Computed values

- HNMe2 adsorbed on bare Ta(110), coverage 0.81 per nm², intact: rev-vdW-DF2 min. d(N–Ta), adsorbate N to surface Ta 2.34 angstrom
- NH₂ on a distorted clean cubic TaN(100) surface, undissociated, 0.65 molecules/nm²: RPBE (remark: the thin slab distorts; the surface is metastable, as it has a lower form) min. d(N–Ta), adsorbate N to surface Ta 2.29 angstrom